Ba4Pd4LiAg3Zn4 [R3m, rhombohedral]
functional: PET-OMat-S (machine-learned potential)
elastic constant C44: 11.80 GPa
ω_max(Γ) of the simulation cell: 331.5 cm-1
mixing energy relative to BaPdAgZn and BaPdLiZn in the R3m structure: -1.726 meV per atom
ν_H: 0.323
aggregate compressional wave velocity V_P: 3.127 km s⁻¹
aggregate shear-wave velocity V_S: 1.601 km s⁻¹